At the r2SCAN level, Lu₃Pt₅Al₆ (R3̄m) shows a net moment of 0.00 μB/atom.